DFT results

Formula & Theory & Remark & Dissociation energy at 0 K [eV] \\
\hline
gas-phase dissociation SiMe2(NEt2) → SiMe2 + NEt2 & PBE0-D3(BJ)//ωB97X-D3(BJ) & not checked against measurements & 2.93 \\
gas-phase dissociation Ti(C5Me5)(OMe)3 → Ti(OMe)3 + C5Me5 & ωB97M-V//ωB97X-D3(BJ) & not checked against measurements & 2.85 \\
gas-phase dissociation GeCl4(NMe3) → GeCl3(NMe3) + Cl & r2SCAN-D4//ωB97X-D3(BJ) & not checked against measurements & 3.11 \\
SiF3(NH3) → SiF3 + NH3 (gas phase) & B2GP-PLYP-D3(BJ)//ωB97X-D3(BJ) & not checked against measurements & 0.40 \\